First-principles data

At the r2SCAN+rVV10 with HSE06 band edges level, I41/amd Mo2N(100) on P63/mmc Li3P(10-10) (remark: this method failed a lab check: a barrier's change between two metals on one substrate) shows an electron barrier of -0.27 eV and a hole barrier of 1.56 eV. At the r2SCAN with HSE06 band edges level, Tm on a CdTe(001) substrate (remark: this method failed a lab check: a barrier's change between two contacts on one III–V crystal; this method failed a lab check: a barrier's change between two nitrides or other such compounds on Si or Ge; 4f levels left out) shows an electron barrier of -0.09 eV and a hole barrier of 1.34 eV. At the r2SCAN+rVV10 with HSE06 band edges level, the I4/mcm CuAl₂(211)/Fm-3m CaF₂(111) contact (remark: this method failed a lab check: a barrier's change between two metals on one substrate) shows an electron barrier of 2.61 eV and a hole barrier of 6.88 eV. At the r2SCAN+rVV10 with HSE06 band edges level, rutile-structured SnO₂(100) with an In(101) overlayer shows an electron barrier of -0.84 eV. At the r2SCAN with HSE06 band edges level, Nb2Se on 3C-SiC(001) (remark: this method failed its lab check) shows an electron barrier of 0.15 eV and a hole barrier of 2.08 eV. At the r2SCAN+rVV10 with HSE06 band edges level, rock salt-structured NaCl(001) with a Rh(001) overlayer shows an electron barrier of 2.55 eV. According to r2SCAN with HSE06 band edges, NiB on ZnO(10-10) (remark: this method failed its lab check) has an electron barrier of -0.10 eV and a hole barrier of 2.60 eV. At the r2SCAN+rVV10 with HSE06 band edges level, the Pm-3m ScPt₃(100)/Pnma GeS(100) contact (remark: this method failed a lab check: a barrier's change between two metals on one substrate) shows an electron barrier of 0.87 eV and a hole barrier of 0.82 eV. At the r2SCAN+rVV10 with HSE06 band edges level, Ir(111) on AlN(10−10) (wurtzite structure) shows an electron barrier of 3.47 eV. At the r2SCAN with HSE06 band edges level, Zr₂Si on a Si(001) substrate, with La segregated at the interface (remark: this method failed its lab check) shows an electron barrier of 0.37 eV and a hole barrier of 0.75 eV. According to r2SCAN with hybrid band edges, amorphous Al₀.₉Ga₀.₁O₁.₅ on top of InAlAs₂ (remark: a learned potential made the glass; this method failed its lab check) has an electron barrier of 1.444 eV and a hole barrier of 3.992 eV. According to r2SCAN with HSE06 band edges, V on CdSe(000-1) (remark: this method failed a lab check: a barrier's change between two contacts on one III–V crystal; this method failed a lab check: a barrier's change between two nitrides or other such compounds on Si or Ge) has an electron barrier of 0.16 eV and a hole barrier of 1.26 eV. According to r2SCAN with HSE06 band edges, VIr3 on AlN(0001) (remark: this method failed its lab check) has an electron barrier of 3.51 eV and a hole barrier of 2.10 eV. At the r2SCAN+rVV10 with HSE06 band edges level, the I4/mmm SrGa₄(112)/P-4m2 InGaAs₂(100) [zincblende (110)] contact (remark: this method failed a lab check: a barrier's change between two metals on one substrate) shows an electron barrier of 0.20 eV and a hole barrier of 0.36 eV. At the r2SCAN with HSE06 band edges level, Ta on an AlSb(001) substrate (remark: this method failed a lab check: a barrier's change between two contacts on one III–V crystal; this method failed a lab check: a barrier's change between two nitrides or other such compounds on Si or Ge) shows an electron barrier of 0.97 eV and a hole barrier of 0.60 eV. At the r2SCAN+rVV10 with HSE06 band edges level, Ti-terminated tetragonal perovskite-structured PbTiO₃(100) with a Sb(0001) overlayer shows an electron barrier of 1.73 eV.